Simulation summary

- amorphous InGaO_x (In/Ga = 1/5), O atom (bonded to 3 Ga; 2.92 Å from the defect) at an O vacancy holding one H (charge +1; as H on metal; the missing O was bonded to 1 In and 2 Ga; nearest metals Ga at 1.7 Å, In at 2.2 Å, Ga at 2.8 Å, Ga at 3.0 Å and Ga at 3.3 Å): HSE06 on r2SCAN geometries (remark: such values missed their lab check; a learned potential made the glass; includes a lasting rearrangement of the glass) ¹⁷O C_Q 5.01 MHz
- elementary reaction SiHCl3* → SiCl3* + H* on the Si-terminated (111) surface of C54-phase TiSi2 at a preadsorbed F coverage of 13.2 nm⁻², 1.36 nm² cell: optB88-vdW//rev-vdW-DF2 (remark: the same calculation in rev-vdW-DF2 missed its lab check on clean surfaces' barriers; the barrier may be too high, as the path starts above the reactants' lowest state; the surface itself rearranges; counts from the reactant's rearranged layer; the top may be too high, as its layer is in a higher form than the reactant's; the search may have missed a lower arrangement of the layer; may include a further rebuilding of the surface; the layer is metastable) ETS relative to the gas-phase reactant 1.69 eV
- P-4m2 phase of GaAlAs2 with silicon substituted for 3.12% of its gallium atoms (3.4×10²⁰ dopants per cm³), ordered alloy, periodic array of neutral dopants, at the undoped r2SCAN lattice, no spin-orbit coupling: TASK on r2SCAN geometries (remark: not checked against measurements; the band is ill-defined at some k-points; the sampled k-points may miss some valleys) Fermi level position with respect to the conduction band edge (EF − Ec) 0.344 eV
- amorphous GaZnO_x (Ga/Zn = 1/2), O atom (of those within 4 Å) whose 1s level changes most at an O vacancy holding one H (charge +1): LAK ΔSCF on r2SCAN geometries (remark: not checked against measurements; a learned potential made the glass; some sites include a lasting rearrangement of the glass) O 1s XPS BE shift variability between sites (1 SD, n = 21) 0.34 eV
- GaSe-type Ga2SeTe homobilayer with Te-terminated inner faces, Se-terminated outer faces and Ga pairs mid-layer, sliding from the AbbA BccB to the AbbA CaaC stacking, sites lettered from the bottom, anions in capitals: r2SCAN+rVV10 (remark: this method missed its lab check) Frenkel–Kontorova width of a shear-type domain wall 4.36 nm
- bilayer of HfSSe (S-Hf-Se from the bottom) in AbC AbC stacking, sites lettered from the bottom, anions in capitals: r2SCAN+rVV10 (remark: not checked against measurements) potential step (top vacuum minus bottom vacuum) -81.0 mV, bottom-to-top interlayer electron transfer Δn -0.36 ×10¹² cm⁻²
- MgO, aluminum–scandium complex (Al_Mg–Sc_Mg), charge +1, spin 1/2, about C2v symmetry, nucleus: Mg with 6 O at 2.08 to 2.35 Å, 2.99 Å from the atom with the most spin, mean of 2 alike: r2SCAN on HSE06 geometries magnesium-25 quadrupole coupling constant eQV_zz/h 5.90 MHz, ∫(ρ↑ − ρ↓) dV over the atom's Voronoi cell 0.024 electrons
- ZrSSe (Se-Zr-S from the bottom) on ZrSe2 bilayer with the ZrSe2 layer on AbC and the ZrSSe layer on BcA sites, sites lettered from the bottom, anions in capitals, strained to a common lattice: optB86b-vdW (remark: not checked against measurements) potential step (top vacuum minus bottom vacuum) 44.0 mV, wavenumber of the rigid-layer shear mode 10.2 cm-1, layer-breathing phonon frequency with the layers treated as rigid 32.5 cm-1